LiRhNiGa in F-43m was studied in DFT-PBEsol (remark: without LO-TO splitting), where its ω<sub>max</sub>(Γ) equals 471 cm^-1. Within WC, Fe4Pt in I4/m is found to have an E<sub>f</sub> of -0.04 eV/atom. orthorhombic CuCoCl<sub>3</sub> in Cmc2<sub>1</sub> was studied in r2SCAN+D3(BJ), where its atomic volume equals 20.9 A^3/atom. Within vdW-DF2, YNi4B in P6/mmm is found to have a DOS near E<sub>F</sub> (about ±0.4 eV) of 0.564 states/eV per atom. monoclinic C<sub>3</sub>H<sub>3</sub>BrN<sub>2</sub>Se<sub>3</sub> in P2<sub>1</sub>/m was studied in HSE06+D3 (remark: doubtful: two programs disagree under rVV10), where its a equals 7.000 Å. trigonal Ga<sub>2</sub>InPAs<sub>2</sub> in P3m1 (-3% biaxial strain in the (0001) plane) was studied in GFN1-xTB (tight binding), where its strain energy per atom equals 17.25 meV atom⁻¹ and its average in-plane stress (σ<sub>xx</sub> + σ<sub>yy</sub>)/2 (tensile > 0) equals -3.978 GPa. Within PBEsol+DMFT, RbMnVF6 in P312 is found to have a long-time d-shell moment in the paramagnet (maximum over sites) of 4.914 Bohr magnetons and a max. d-shell μ<sub>inst</sub> of 4.922 Bohr magnetons. orthorhombic PbAu<sub>2</sub>SiSe<sub>4</sub> in I222 (on the lattice of BaAu2SiSe4) was studied in MS0, where its effective mass of electrons equals 0.54 m0.